DFT results

polar orthorhombic (Pca21) Hf₀.₅Zr₀.₅O₂ with Ga on 12.5% of the cation sites and Ta on 12.5% of the cation sites, unstressed, disorder represented by a single Hf₁₂Zr₁₂Ga₄Ta₄O₆₄ quasirandom cell by LDA (remark: not checked against measurements; uncertain, as one strain is very soft) → polycrystalline bulk modulus in the Hill approximation 198 GPa, shear modulus (Voigt–Reuss–Hill average) 99 GPa
Ag-substituted m-phase ZrO₂ (P21/c) with an Ag cation fraction of 6.25% and a compensating O-vacancy fraction of 4.69%, unstressed, disorder represented by a single Zr₃₀Ag₂O₆₁ quasirandom cell by r2SCAN+rVV10 (remark: not checked against measurements) → polycrystalline bulk modulus in the Hill approximation 179 GPa, shear modulus (Voigt–Reuss–Hill average) 81 GPa